In-Ga-Zn oxide (amorphous, 4:2:3 metal atomic ratio), In atom (with a share of the trapped electrons; neighbours O at 2.12, 2.16, 2.18 and 2.20 Å; nearest metal In at 3.09 Å; 2.07 Å from the defect) at an O vacancy (charge 0; the missing O was bonded to 3 In and 1 Zn; nearest metals In at 1.7 Å, In at 2.1 Å, Zn at 2.4 Å, In at 2.7 Å and Zn at 3.1 Å) / LAK ΔSCF on r2SCAN geometries (remark: not checked against measurements; a learned potential made the glass; it may ionize in a larger cell) / In 3d XPS binding energy shift vs. the mean over In atoms in the defect-free film -0.80 eV
the reaction Al(CH3)I* → Al(CH3)* + I* on Al/Sc-terminated Al3Sc(111) / optB88-vdW//rev-vdW-DF2 (remark: this method puts whole depositions too far uphill) / surface reaction energy ΔE, each adsorbate in its own cell -0.11 eV
(2×2)-O_fcc/Ir(111) at θ_O = 0.25, F atom (bonded to Ir of the surface; one of 2 alike) of reacted XeF2 (split into Xe (on Ir) and 2 × F (on Ir)), adsorption density 0.98 nm⁻² / RPBE ΔSCF on r2SCAN+rVV10 geometries (remark: not checked against measurements; other products may be lower) / F 1s binding energy shift relative to F bonded to Xe in gas-phase XeF2 (work function of the adsorbate-free surface added) -3.85 eV
amorphous In-Ga-Zn oxide (In:Ga:Zn = 4:1:1), In atom (neighbours O at 2.14, 2.14, 2.16, 2.22 and 2.25 Å; nearest metal In at 3.16 Å; 7.15 Å from the defect) at an O vacancy holding one H (charge 0; as H on metal; the missing O was bonded to 3 In and 1 Zn; nearest metals Zn at 1.6 Å, In at 2.1 Å, In at 2.2 Å, In at 3.6 Å and In at 3.6 Å) / HSE06 on r2SCAN geometries (remark: a learned potential made the glass; this form is never the stable one in HSE06) / site-projected s spin magnetisation (PAW sphere) 0.001 electrons / p-orbital spin population in the atom's PAW sphere 0.001 electrons / l = 2 spin population in the atom's PAW augmentation sphere 0.000 electrons
freestanding (110)-oriented monoclinic HfO2 (P21/c) thin film with a thickness of 8 cation layers, 3 HCl adsorbed on each surface per 38 Å² cell / PBEsol on r2SCAN+rVV10 geometries (remark: not checked against measurements; some molecules are loosely bound and turn easily; sensitive to the arrangement of H) / magnitude of the vacuum-level step across the film 0.05 eV
CHCHC(a) → CHC(a) + CH(a) at the Si-terminated NiSi2(111) surface / harmonic transition-state theory on optB88-vdW//rev-vdW-DF2 (remark: the same calculation in rev-vdW-DF2 missed its lab check on barriers; a much lower path may exist) / log₁₀ of the forward rate constant kf (s⁻¹) at 200 °C -13.9 / log₁₀ of the forward rate constant kf (s⁻¹) at 300 °C -9.2 / log₁₀ of the forward rate constant kf (s⁻¹) at 400 °C -5.9 / common logarithm of the rate constant of the back reaction in s⁻¹ per site, at 300 °C and unit coverages 3.1
amorphous In-Zn-O with In:Zn = 1:2, O atom (neighbours Zn at 1.91 Å (which has 4 O), Zn at 1.93 Å (4 O), In at 2.03 Å (4 O); 2.35 Å from the defect) at interstitial H (charge 0; as H on metal; nearest metals Zn at 1.8 Å, Zn at 1.8 Å, In at 3.0 Å, In at 3.1 Å and Zn at 3.2 Å) / HSE06 on r2SCAN geometries (remark: a learned potential made the glass; the structure isn't a minimum in HSE06; this form is never the stable one in HSE06) / site-projected s spin magnetisation (PAW sphere) 0.007 electrons / p-orbital spin population in the atom's PAW sphere 0.108 electrons
adsorbed CCHCHCHC(C)CHC on Ru(0001) with preadsorbed CN at 2.0 per nm², 1.02 nm² surface supercell / optB88-vdW//rev-vdW-DF2 (remark: the same calculation in rev-vdW-DF2 missed its lab check on clean surfaces) / formation energy ΔEf with respect to gaseous CH4 and H2 7.65 eV / adsorption energy relative to that on the clean surface (positive = destabilized) 0.11 eV
In-Ga-Zn oxide (amorphous, 5:1:6 metal atomic ratio), Ga atom (bonded to 4 O; 2.88 Å from the defect) at an O vacancy holding one H (charge +1; as H on metal; the missing O was bonded to 1 In, 1 Ga and 2 Zn; nearest metals Zn at 1.9 Å, In at 2.0 Å, Ga at 2.9 Å, Zn at 3.5 Å and Zn at 3.6 Å) / r²SCAN (remark: such values missed their lab check; a learned potential made the glass; includes a lasting rearrangement of the glass) / ⁷¹Ga QCC (C_Q) 22.5 MHz / quadrupolar asymmetry parameter ηQ 0.55
monoclinic HfO2(010) between TiN(001) electrodes with 7.5 more O per nm², O atom (bonded to 3 Hf at 2.07 to 2.23 Å and 1 La at 2.30 Å; bonded to the added La; 4.8 Å into the monoclinic HfO2(010) from the electrode's outer plane) at La on Hf's site (3.0 Å into the monoclinic HfO2(010) from the electrode's outer plane) in a stack / LAK ΔSCF on r2SCAN geometries (remark: atoms' shifts narrowly missed their lab check; one small model of the interface; includes a wider rearrangement of the stack; the oxide's binding energies are probably too high) / BE(O 1s) from the Fermi level after calibration against a single measured line 530.18 eV
amorphous In-Zn-O with In:Zn = 5:1, O atom (bonded to 3 In; 2.81 Å from the defect) at interstitial H (charge +1; as a hydroxyl; nearest metals Zn at 2.6 Å, In at 2.7 Å, Zn at 2.8 Å, In at 2.9 Å and In at 3.2 Å) / r²SCAN (remark: not checked against measurements; a learned potential made the glass; without the cell's charged background, about 0.2 eV higher per unit of positive charge; with the core hole its sign may differ) / initial-state O 1s binding energy relative to the average for oxygen in the defect-free film -0.16 eV / change in the atom's initial-state O 1s binding energy on introducing the defect 0.17 eV
Si(100)-(2×1), with one H on each dimer atom, band of the Si-Cl stretch of Cl bonded to Si (mixed with the motion of the slab's own bonds; one mode per cell) at the reacting site after the step Si-H* + HfCl4 → Si-Cl* + HfHCl3, 1.2 nm² cell / rev-vdW-DF2 (remark: not checked against measurements; the product may have lower forms) / IIR per cell (E ⊥ surface) 24 km/mol
amorphous In-Ga-O with In:Ga = 1:2, O atom (neighbours Ga at 1.93 Å (which has 6 O), Ga at 1.97 Å (5 O), Ga at 2.20 Å (4 O), In at 2.21 Å (6 O); 3.07 Å from the defect) at an O vacancy holding one H (charge 0; as H on metal; the missing O was bonded to 2 In and 1 Ga; nearest metals In at 1.8 Å, Ga at 1.9 Å, In at 2.4 Å, Ga at 3.2 Å and Ga at 3.3 Å) / HSE06 on r2SCAN geometries (remark: not checked against measurements; a learned potential made the glass; it may ionize in a larger cell; this form is never the stable one in HSE06) / ¹⁷O a_iso -45.3 MHz / ¹⁷O hyperfine tensor eigenvalue closest to zero -36.4 MHz / ¹⁷O hyperfine tensor eigenvalue of second-largest magnitude -36.5 MHz / principal ¹⁷O hyperfine coupling constant of largest magnitude -63.0 MHz
elementary step *AlH(N(CH3)3) → *AlH + *N(CH3)3 on the (111) surface of copper / r2SCAN+rVV10//rev-vdW-DF2 (remark: the same calculation in rev-vdW-DF2 missed its lab check) / energy barrier for the surface reaction from the adsorbed initial state 0.73 eV
the aqueous conversion of [Cu(C4H4O5)(H2O)5] (octahedral, doublet, ligand bound by 1 carboxyl O, protonated at alcohol O) to [Cu(C4H4O5)(H2O)2] (square pyramidal, doublet, ligand bound by 1 alcohol OH and 2 carboxyl O, protonated at coordinated alcohol O), balanced by liquid water; ligand, in any protonation state: L-malate / r2SCAN-D4/SMD//B3LYP-D4 with no outer waters (remark: not checked against measurements) / standard Gibbs energy change (ΔG°, 25 °C) -11.0 kJ/mol
TiN(111), with a full layer of O in the places of the next N, and H on one O in three, O atom (in C5H14AlO; bonded to H, C and Al; donating an H bond to O) of reacted AlMe2(OiPr) (turned into C5H14AlO (with H from the slab, on O)), coverage 1.08 per nm² / PBEsol ΔSCF on r2SCAN+rVV10 geometries (remark: not checked against measurements; an idealized termination; other products may be lower; the hole is probably overscreened in this small cell) / core-level O 1s binding-energy shift (relative to O bonded to C and Al in gaseous AlMe2(OiPr), after adding the adsorbate-free surface's work function) 0.28 eV